Simulation summary

parallel bilayer of Bi2Te3 midway between AbCaB CaBcA and AbCaB AbCaB stacking, site letters run upward through the stack, cations lowercase and anions uppercase by HSE06-D3(BJ) on r2SCAN+rVV10 geometries (remark: not checked against measurements; sensitive to the layer spacing, which this method didn't relax) → energy relative to AbCaB CaBcA stacking 93.08 meV per unit cell